Computed values

clean copper (111) surface, ordered monolayer of the phosphonic acid C8H19O3P (R-PO(OH)2 → RPO3* + H2, R = octyl), 4.55 molecules per nm², 1 per cell / rev-vdW-DF2 (remark: this kind of calculation missed its lab check) / coating thickness t (highest atom of the surface before coating to highest atom of the monolayer, H ignored): 11.0 angstrom
bare Mo(110), ordered monolayer of the thiol C11H24S (R-SH → RS* + ½ H2, R = undecyl), 3.58 molecules per nm², 1 per cell / rev-vdW-DF2 (remark: this kind of calculation missed its lab check) / coating thickness t (highest atom of the surface before coating to highest atom of the monolayer, H ignored): 11.7 angstrom
bare (0001)-oriented α-Al<sub>2</sub>O<sub>3</sub> substrate, ordered monolayer of the phosphonic acid C18H39O3P (R-PO(OH)2 → RPO3H* + H*, R = octadecyl, H* on a surface anion), 5.11 molecules per nm², 1 per cell / rev-vdW-DF2 (remark: this kind of calculation missed its lab check; protons moved, so the layer isn't quite the equation's product; includes a rearrangement of the surface) / coating thickness t (highest atom of the surface before coating to highest atom of the monolayer, H ignored): 22.9 angstrom